Crystal	Case	Theory	Remark	Harmonic vibrational frequency [cm⁻¹]
α-cristobalite SiO2(101) with 4.9 single silanols per nm²	band of the bend of OH bonded to Hf (one mode per cell) at the reacting site after the step O-HfCl(OH)2* + H2O → O-Hf(OH)3* + HCl (earlier: HfCl4 binds at O-H and loses Cl as HCl, then H2O replaces the grafted group's Cl with OH, releasing HCl (twice)), 1.6 nm² cell	PBEsol	such values missed their lab check in r2SCAN+rVV10; the product may have lower forms; less sure, as it couples to atoms that were held	748